First-principles data

amorphous SiO2 with 4.1 OH per nm², reaction O-H* + Ru(tmm)(CO)3 → O-Ru(CO)3(tmm·H)* (Ru(tmm)(CO)3 = tricarbonyl(trimethylenemethane)ruthenium) at a full inhibitor layer of trimethoxy(propyl)silane (bound by Si(nPr)(OMe)3 + H* → SiC5H13O2* + CH4O; 2.8 per nm²), less one molecule per cell,, 1.45 nm² cell, gas at 10 Pa by transition-state theory on optB88-vdW//r²SCAN+rVV10 (remark: not checked against measurements; an unconfirmed saddle; one patch of a glass that a learned potential made; the slab has a lower form; with estimated vibrations) → Arrhenius activation energy E_a with the adsorbed state as initial state, T = 250 °C 1.39 eV, log10 of the rate constant from the adsorbed state in s⁻¹ at 250 °C -1.3, log10(k_rev/s⁻¹) at 250 °C 4.1, log10 of the gross forward rate per site in s⁻¹ at 250 °C, not corrected for the reverse reaction -5.3
amorphous Si3N4 with 4.3 NH2 and 4.3 NH per 100 Å² of surface, reaction N-H* + Ru(tmm)(CO)3 → N-Ru(CO)3(tmm·H)* (Ru(tmm)(CO)3 = tricarbonyl(trimethylenemethane)ruthenium) at a full inhibitor layer of dichlorodimethylsilane (bound by SiMe2Cl2 + H* → SiC2H6Cl* + HCl; 2.6 per nm²), cell footprint 1.16 nm², gas pressure set to 10 Pa by transition-state theory on HSE06-D3(BJ)//r²SCAN+rVV10 (remark: not checked against measurements; from a constrained structure, not a true saddle; its edge-sharing tetrahedra may be unusually reactive; one patch of a glass that a learned potential made; the slab has a lower form; with estimated vibrations) → Arrhenius activation energy E_a with the adsorbed state as initial state, T = 250 °C 2.70 eV, log10 of the rate constant from the adsorbed state in s⁻¹ at 250 °C -12.8, log10(k_rev/s⁻¹) at 250 °C 12.4, log10 of the gross forward rate per site in s⁻¹ at 250 °C, not corrected for the reverse reaction -21.7